{"compound": "InZrN2", "space_group": "Fd-3m", "method": "r2SCAN", "density of states within about 0.4 eV of the Fermi level [states/eV per atom]": 0.357, "energy relative to the P4/mmm order [meV/atom]": 47.71}
{"compound": "Ga₂MnV₃C₂", "space_group": "#156", "method": "PBEsol", "density of states within about 0.4 eV of the Fermi level [states/eV per atom]": 0.650, "spin polarisation near the Fermi level [%]": 8.79, "largest spin moment on one atom [μB]": 1.588}
{"compound": "μ-Co₇Mo₆", "method": "r2SCAN+rVV10", "density of states within about 0.4 eV of the Fermi level [states/eV per atom]": 1.061, "spin polarisation near the Fermi level [%]": -20.44, "largest spin moment on one atom [μB]": 1.888}
{"compound": "Au₇Ru", "space_group": "#139", "method": "r2SCAN", "density of states within about 0.4 eV of the Fermi level [states/eV per atom]": 0.557, "largest spin moment on one atom [μB]": 1.758}
{"compound": "Ni2SbPO8", "space_group": "Imm2", "method": "mBEEF", "density of states within about 0.4 eV of the Fermi level [states/eV per atom]": 0.125, "spin polarisation near the Fermi level [%]": 89.69, "largest spin moment on one atom [μB]": 1.068}
{"compound": "Ni₉SbSn₂", "space_group": "#123", "method": "r2SCAN", "density of states within about 0.4 eV of the Fermi level [states/eV per atom]": 0.580}
{"compound": "ReTe2", "space_group": "P-6m2", "method": "rev-vdW-DF2+SOC", "density of states within about 0.4 eV of the Fermi level [states/eV per atom]": 0.697}
{"compound": "In6NSb2PAs2", "space_group": "Cm", "system": "+2.4% biaxial strain in the (001) plane, other dimensions held", "method": "r2SCAN", "density of states within about 0.4 eV of the Fermi level [states/eV per atom]": 0.122, "energy relative to the unstrained cell [meV/atom]": 12.33, "mean in-plane stress, positive in tension [GPa]": 2.844}
{"compound": "Ni₂MgTe₃", "space_group": "#182", "system": "-0.8% isotropic strain within the (0001) plane", "method": "MGGAC", "density of states within about 0.4 eV of the Fermi level [states/eV per atom]": 0.568}
{"compound": "Sn₄TaS₆Se₄", "space_group": "#156", "method": "rev-vdW-DF2", "density of states within about 0.4 eV of the Fermi level [states/eV per atom]": 0.204}
{"compound": "Ga₃Co₆Fe", "space_group": "#11", "system": "+3% uniaxial deformation along [100], cell otherwise fixed", "method": "r2SCAN", "density of states within about 0.4 eV of the Fermi level [states/eV per atom]": 0.503, "spin polarisation near the Fermi level [%]": -32.13, "largest spin moment on one atom [μB]": 3.078, "energy relative to the unstrained cell [meV/atom]": 9.604, "uniaxial stress, positive in tension [GPa]": 8.330}
{"compound": "Pt₂FeCr", "space_group": "#12", "method": "TM", "remark": "doubtful", "density of states within about 0.4 eV of the Fermi level [states/eV per atom]": 0.957, "spin polarisation near the Fermi level [%]": 7.19, "largest spin moment on one atom [μB]": 2.748}
{"compound": "CaCu4Sb2", "space_group": "P42/mnm", "method": "OFR2", "density of states within about 0.4 eV of the Fermi level [states/eV per atom]": 0.271}
{"compound": "C₅H₆N₂Se₄", "space_group": "#2", "system": "at 6 GPa", "method": "r2SCAN+D3(BJ)", "density of states within about 0.4 eV of the Fermi level [states/eV per atom]": 0.067}
{"compound": "Cu₆Ba₃SiGe₂", "space_group": "#12", "method": "r2SCAN", "density of states within about 0.4 eV of the Fermi level [states/eV per atom]": 0.389}
{"compound": "ordered Hf₀.₂₅Zr₀.₇₅Se₁.₅Te₀.₅", "space_group": "#156", "system": "at 4.5 GPa", "method": "N12-SX", "density of states within about 0.4 eV of the Fermi level [states/eV per atom]": 0.144}
{"compound": "Al₇Pt₅", "space_group": "#38", "method": "r2SCAN", "density of states within about 0.4 eV of the Fermi level [states/eV per atom]": 0.316}
{"compound": "Cr₈N", "space_group": "#136", "system": "fixed V₈N cell", "method": "HISS", "density of states within about 0.4 eV of the Fermi level [states/eV per atom]": 0.526}
{"compound": "TiAg6Al5", "space_group": "Cmmm", "system": "on the lattice of TiRu6Al5", "method": "PBEsol", "density of states within about 0.4 eV of the Fermi level [states/eV per atom]": 0.451}
{"compound": "Zr₃Sc₆SO₂", "space_group": "#12", "system": "+2.25% shear, axes [001] and [010]", "method": "r2SCAN+SOC", "density of states within about 0.4 eV of the Fermi level [states/eV per atom]": 0.862}
{"compound": "Nb2Mo2SeTe7", "space_group": "P3m1", "method": "HSE06", "density of states within about 0.4 eV of the Fermi level [states/eV per atom]": 0.363}
{"compound": "ZrCr₄Se₈", "space_group": "#164", "system": "+2.25% isotropic strain within the (0001) plane", "method": "r2SCAN", "density of states within about 0.4 eV of the Fermi level [states/eV per atom]": 0.295, "spin polarisation near the Fermi level [%]": 57.83, "largest spin moment on one atom [μB]": 2.842}
{"compound": "ordered Zr₀.₅Ti₀.₅Si₀.₇₅Ge₀.₂₅Te", "space_group": "#9", "method": "PBEsol", "density of states within about 0.4 eV of the Fermi level [states/eV per atom]": 0.267, "energy relative to the Fmm2 order [meV/atom]": 4.912}
{"compound": "NbGeC2", "space_group": "P3m1", "system": "-1% biaxial strain in the (0001) plane", "method": "rev-vdW-DF2", "density of states within about 0.4 eV of the Fermi level [states/eV per atom]": 0.336}
{"compound": "Co₄TaGe₆", "space_group": "#121", "method": "SCAN", "remark": "doubtful: the average over energy may be far from the value at the Fermi level itself, and can even change the other way", "density of states within about 0.4 eV of the Fermi level [states/eV per atom]": 0.495}
{"compound": "AlIrNbLi", "space_group": "#111", "system": "-1.6% isotropic strain within the (100) plane", "method": "LDA", "density of states within about 0.4 eV of the Fermi level [states/eV per atom]": 0.255}
{"compound": "MnAuZn6", "space_group": "P4/mmm", "system": "spins ferromagnetic", "method": "MS0", "density of states within about 0.4 eV of the Fermi level [states/eV per atom]": 0.294, "spin polarisation near the Fermi level [%]": -22.86, "largest spin moment on one atom [μB]": 3.445}
{"compound": "Y2Fe3Al", "space_group": "R-3m", "method": "PBEsol", "density of states within about 0.4 eV of the Fermi level [states/eV per atom]": 0.895, "largest spin moment on one atom [μB]": 1.681}
{"compound": "Ta₂Ba₃NaO₉", "space_group": "#164", "method": "HSE06", "density of states within about 0.4 eV of the Fermi level [states/eV per atom]": 0.500}
{"compound": "Mg₂NbZr₃C₂", "space_group": "#187", "method": "r2SCAN+SOC", "density of states within about 0.4 eV of the Fermi level [states/eV per atom]": 0.623, "energy relative to the P3m1 order with 17% unlike pairs [meV/atom]": -6.629}
{"compound": "TiZrHfN₃", "space_group": "#10", "method": "PBEsol", "density of states within about 0.4 eV of the Fermi level [states/eV per atom]": 0.341}
{"compound": "Al₂NiCuRh₂", "space_group": "#42", "method": "LDA", "density of states within about 0.4 eV of the Fermi level [states/eV per atom]": 0.669}